Computed values

- AlY3N (space group Pm-3m): r²SCAN modulus of elasticity in shear 72 GPa, Young modulus 172 GPa
- Mg2MoO5 (space group C2/m): r²SCAN modulus of elasticity in shear 31 GPa, Young modulus 78 GPa
- MnHf2N4 (space group Pnnm): r²SCAN modulus of elasticity in shear 86 GPa, Young modulus 229 GPa
- Nb2TiS6 (space group P3m1): r²SCAN+rVV10 modulus of elasticity in shear 30 GPa, Young modulus 74 GPa
- TaSc3C3 (space group C2/m): r²SCAN+rVV10 modulus of elasticity in shear 112 GPa, Young modulus 269 GPa
- Ga5Ni6LiO16 (space group C2): r²SCAN modulus of elasticity in shear 78 GPa, Young modulus 206 GPa
- WMoSe2S2 (space group P-6m2): r²SCAN+rVV10 modulus of elasticity in shear 36 GPa, Young modulus 89 GPa
- Cu4Pt7Ti3 (space group Cmmm): r²SCAN modulus of elasticity in shear 99 GPa, Young modulus 258 GPa
- Cs2GeCl4 (space group Pnma): r²SCAN+rVV10 modulus of elasticity in shear 6 GPa, Young modulus 17 GPa
- TiO2 (space group Cmcm): r²SCAN modulus of elasticity in shear 68 GPa, Young modulus 183 GPa [expt.: TiO2 (phase not stated): shear modulus = 115 GPa, Young's modulus = 289.4 GPa (single crystal)]
- Ti6C2N (space group P4_2/mnm): r²SCAN modulus of elasticity in shear 124 GPa, Young modulus 309 GPa
- Al2Au6Cu (space group P-62m): r²SCAN modulus of elasticity in shear 29 GPa, Young modulus 82 GPa
- Al6Ni7Si2 (space group R-3m): r²SCAN modulus of elasticity in shear 85 GPa, Young modulus 220 GPa
- TaMnN2 (space group Cmcm): r²SCAN modulus of elasticity in shear 139 GPa, Young modulus 344 GPa
- Y2Ni3Ga (space group P63/mmc): r²SCAN modulus of elasticity in shear 56 GPa, Young modulus 144 GPa
- GdTiO3 (space group Pnma): r²SCAN+U modulus of elasticity in shear 76 GPa, Young modulus 200 GPa